When Ca4GeTe5 (space group I4/mmm) is calculated with DFT-PBEsol (remark: without LO-TO splitting), the highest zone-center phonon is 190 cm-1. When Mo3Cr (space group Immm) ((001) in-plane biaxial strain of +1%) is calculated with DFT-PBEsol (remark: without LO-TO splitting), the highest zone-center phonon is 285 cm-1. When ordered In0.75Al0.25Sb (space group Pmm2) is calculated with DFT-r2SCAN (remark: without LO-TO splitting), the highest zone-center phonon is 303 cm-1. We ran DFT-PBEsol on VRh (space group Cmmm) (remark: without LO-TO splitting) and found that its highest zone-center phonon is 310 cm-1. We ran r²SCAN+D3(BJ) on GaBr2I (space group C2/m) (under 2 GPa) (remark: without LO-TO splitting) and found that its highest zone-center phonon is 319 cm-1. We ran DFT-PBEsol on Sn2Ge3SSe4 (space group R3m) (remark: without LO-TO splitting) and found that its highest zone-center phonon is 222 cm-1. When Ca2LaTaO6 (space group C2/m) (+1.12% shear, axes [100] and [010]) is calculated with DFT-PBEsol (remark: without LO-TO splitting), the highest zone-center phonon is 762 cm-1. When AgCuCl6 (space group R-3) is calculated with DFT-r2SCAN (remark: without LO-TO splitting), the highest zone-center phonon is 287 cm-1.